r2SCAN+rVV10 on r2SCAN geometries run on interstitial Sn atom in fluorinated silicate glass (SiOF) containing 7% F, q = +2 e, Fermi level in mid-gap, arithmetic mean over the global-minimum sites of the cells (remark: not checked against measurements; the glass is a bond-switching model) finished: solution energy (against bulk Sn) = 2.87 eV, solution energy (against a free Sn atom) = -0.52 eV
DFT (r2SCAN) run on SiGe (F-43m) with P on 1.56% of the Ge sites (3.7×10²⁰ cm⁻³), ordered alloy, periodic array of neutral dopants, at the undoped r2SCAN lattice (remark: the same calculation in HSE06 missed its lab check) finished: change from spin-orbit coupling in the optical effective mass (undoped host with as many electrons in rigid bands) = 0.0 %
optB88-vdW//rev-vdW-DF2 run on Ti(HBr)(NH) adsorbed on N/Ti-terminated TiN(100) (remark: the same calculation in rev-vdW-DF2 missed its lab check) finished: formation energy (against Ti(s), HBr(g), NH3(g) and H2(g)) = -0.23 eV
r2SCAN+rVV10 run on a-Si₃N₄ with 4.3 NH₂/nm² and 4.3 NH/nm², Hf atom (bonded to 4 F, and to 2 N of the surface) of intact adsorbed HfF4, coverage 0.86 × 10¹⁴ cm⁻² (remark: one small patch, and a learned potential made the glass; the surface is metastable, as it has a lower form) finished: shortest bond length Hf-F = 1.91 Å, longest bond length Hf-F = 1.98 Å, shortest bond length Hf-N (to the surface) = 2.37 Å, longest bond length Hf-N (to the surface) = 2.45 Å, height above the adsorbate-free surface's top heavy atom = 0.9 Å